DFT results

amorphous InGaZnO4 of low density (5.53 g/cm³), Zn atom (bonded to 5 O at 1.94 to 2.18 Å), defect-free, quenched sample 5 / r²SCAN with semicore states (remark: such values missed their lab check; a learned potential made the glass; the sign means little, as η is near 1) / zinc-67 quadrupolar coupling C_Q -20.4 MHz